{"formula": "ZnAl3", "sg": "P-6m2", "xc": "HSE06", "remark": "without LO-TO splitting", "top zone-centre optical mode [cm^-1]": 280}
{"formula": "kesterite Cu2ZnGeTe4", "xc": "r2SCAN", "remark": "without LO-TO splitting", "top zone-centre optical mode [cm^-1]": 214}
{"formula": "Cs2H2SSe", "sg": "Pm, monoclinic", "case": "on the lattice of Rb2H2SSe", "xc": "r2SCAN", "remark": "without LO-TO splitting", "top zone-centre optical mode [cm^-1]": 2665}
{"formula": "Sc6WO12", "sg": "R-3, rhombohedral", "case": "+1.8% shear strain between [1-100] and [0001]", "xc": "PBEsol", "remark": "without LO-TO splitting", "top zone-centre optical mode [cm^-1]": 824}
{"formula": "Sn2GePb5", "sg": "Pm, monoclinic", "case": "+4.5% biaxial strain in the (001) plane", "xc": "PET-OMat-S (machine-learned potential)", "remark": "without LO-TO splitting", "top zone-centre optical mode [cm^-1]": 148}
{"formula": "Sn2OH2", "sg": "C2/m, monoclinic", "xc": "vdW-DF", "remark": "without LO-TO splitting", "top zone-centre optical mode [cm^-1]": 1251}
{"formula": "RhCo5", "sg": "P4/mmm, tetragonal", "xc": "HSE06", "remark": "without LO-TO splitting", "top zone-centre optical mode [cm^-1]": 299}
{"formula": "double perovskite MgLa2GeO6", "case": "at 15 GPa", "xc": "PET-OMAD-S (machine-learned potential)", "remark": "without LO-TO splitting", "top zone-centre optical mode [cm^-1]": 780}
{"formula": "GaY2Ag", "sg": "Fm-3m, cubic", "xc": "PET-OMAD-S (machine-learned potential)", "remark": "without LO-TO splitting", "top zone-centre optical mode [cm^-1]": 153}
{"formula": "Sc3AlO", "sg": "Pm-3m, cubic", "xc": "MACE-MPA-0 (machine-learned potential)", "remark": "without LO-TO splitting", "top zone-centre optical mode [cm^-1]": 426}
{"formula": "cubic rubidium magnesium chloride", "case": "+0.5% biaxial strain in the (110) plane", "xc": "r²SCAN+D4", "remark": "without LO-TO splitting", "top zone-centre optical mode [cm^-1]": 275}
{"formula": "TiRhCu", "sg": "C2/c", "case": "+4.5% biaxial strain in the (010) plane", "xc": "HSE06", "remark": "without LO-TO splitting", "top zone-centre optical mode [cm^-1]": 266}